At the r2SCAN level, the point defect Cr$_\text{W}$ in trigonal WMo$_{2}$ (P$\bar{3}$m1) (11.1% Cr) shows an a-axis lattice constant of 4.454 angstrom, a c of 2.727 angstrom, an average distance from the dopant site to its 8 nearest neighbors of 2.701 angstrom and a volume change per atom of -1.125 %. At the PBE level, the (0 1 0) facet of monoclinic Ga$_{2}$AlP$_{2}$As (Cm) (5.9 Å film) shows a conduction band minimum below the vacuum level of 5.02 eV.